According to DD-RSH-CAM, Fe at an interstitial site in zinc-blende AlP [F-43m] (remark: a lower state may be missing; less sure for a partly filled d or f shell; this method missed its lab check) has an ε(2+/1+) − Ev of 1.46 eV and an Ec − ε(2+/1+) of 1.03 eV.
At the ωB97M-V//ωB97X-D3(BJ) level, dissociative electron ionisation of an isolated VCl3(NCO) molecule giving neutral VCl2(NCO), Cl⁺ and 2 outgoing electrons (remark: not checked against measurements) shows a 0 K thermochemical threshold energy of 15.87 eV.
According to transition-state theory on ωB97M-V//r2SCAN+rVV10, the reaction [C4H10O3Si]H* + HfCp(NMe2)3 → [C4H10O3Si]Hf(C5H5)(NMe2)2* + HNMe2 (HfCp(NMe2)3 = (cyclopentadienyl)tris(dimethylamido)hafnium) at a full inhibitor layer of butyltrihydroxysilane (bound by Si(nBu)(OH)3 + NH2* → SiC4H11O3* + NH3; 3.4 per nm²), less one molecule per cell, on NH2/NH-terminated amorphous Si3N4 (4.3 NH2/nm², 4.3 NH/nm²) (supercell area 1.16 nm², p_gas = 10 Pa) (remark: not checked against measurements; its edge-sharing tetrahedra may be unusually reactive; one patch of a glass that a learned potential made; the reference layer relaxed to a lower form; the slab has a lower form; with estimated vibrations) has an Arrhenius activation energy of the surface reaction starting from the adsorbed state at 250 °C of 0.01 eV, a log10 of the forward rate constant from the adsorbed state (s⁻¹) at 250 °C of 11.2, a log10 of the backward rate constant (s⁻¹) at 250 °C of 5.3 and a base-10 logarithm of the reactive sticking coefficient, 250 °C of 0.0.
At the ωB97X-D3(BJ) level, the gas-phase silylation WCl5 + SiH4 → W(SiH3)Cl4 + HCl shows a length of the reacting W–Cl bond in the first reactant of 2.30 Å, a Mayer bond order in reactant 1 of the W–Cl bond involved in the reaction of 1.10, a Hirshfeld atomic charge on tungsten in reactant 1 of 0.51 e, a length of the reacting H–Si bond in the second reactant of 1.48 Å and a Mayer bond order of the second reactant's reacting hydrogen–silicon bond of 0.96.